amorphous Ga-Zn oxide (Ga:Zn = 1:5), O atom (bonded to 1 Ga and 3 Zn at 1.91 to 2.14 Å), defect-free, quenched sample 7; r2SCAN with semicore states (remark: such values missed their lab check; a learned potential made the glass); ¹⁷O C_Q -2.53 MHz
gaseous SiF3(acac), name: (acetylacetonato)trifluorosilane; binary-encounter-Bethe (BEB) theory on G0W0 levels//ωB97X-D3(BJ) (remark: not checked against measurements); electron energy at the ionization cross section maximum 93 eV
the gas-phase ion-pair formation e⁻ + PtF(acac) → PtF⁻ + acac⁺ (rearranged) + e⁻, acac: acetylacetonato; PBE0-D3(BJ)//ωB97X-D3(BJ) (remark: not checked against measurements); thermochemical threshold at 0 K 9.97 eV
surface reaction H2O_ads + Br_ads → HBr_ads + OH_ads on Si-terminated Mo5Si3(110); r2SCAN+rVV10//rev-vdW-DF2 (remark: the same calculation in rev-vdW-DF2 missed its lab check; the path's real top is probably higher; only an estimate, as no saddle converged); reaction barrier referenced to the separately adsorbed reactants 1.06 eV
hydroxylated monoclinic ZrO2(-111), with 4.5 bridging OH per nm², N atom (in C4H12N2Zr; bonded to 2 C and Zr, and to Zr of the surface) of the adsorbed product of the step O-H* + O-Zr(NMe2)3* → (O)2Zr(NMe2)2* + HNMe2 (earlier: Zr(NMe2)4 binds at O-H and loses NMe2 as HNMe2), coverage 0.75 per nm²; PBEsol ΔSCF on r2SCAN+rVV10 geometries (remark: its lab check passed, but had no case like this; the product may have lower forms); BE(N 1s) relative to E_vac of the surface prior to adsorption (single-line experimental calibration) 402.71 eV
h-BN, vacancy-B pair (V_{N}–B_{N}), at the measured lattice, charge 0, spin 1/2, about Cs symmetry, nucleus: B with 1 N at 1.49 Å and 1 B at 1.63 Å, 1.63 Å from the atom with the most spin; PBEsol on HSE06 geometries (remark: the sign means little, as η is near 1); nuclear quadrupole coupling constant of ¹¹B 3.30 MHz
individual F atom on an uncovered RuAl(110) substrate; r2SCAN+rVV10 (remark: this method missed its lab check on barriers; the slab's magnetism may be an artefact); lowest hopping diffusion barrier 0.051 eV
diamond-cubic Ge, substitutional Hg atom (Hg_{Ge}), at the measured lattice, charge 0, spin 1, about C3v symmetry, nucleus: Ge with 4 Ge at 2.44 to 2.45 Å, 6.24 Å from the atom with the most spin, mean of 3 alike; HSE (remark: the ground state is unsure; probably depends on the cell's size; sensitive to the k-mesh; the isotropic part lacks core polarization); ⁷³Ge principal hyperfine coupling constant of smallest magnitude -0.64 MHz; ⁷³Ge hyperfine principal value A2 (ordered by magnitude) -0.72 MHz; largest-magnitude principal value of the ⁷³Ge hyperfine tensor -2.81 MHz